Simulation summary

[HSE06] Y₃CuGeS₇ in P6₃, #173, Ge-site vacancy: (-2/-4) CTL above the VBM = 1.76 eV, (-2/-4) CTL below the CBM = 1.10 eV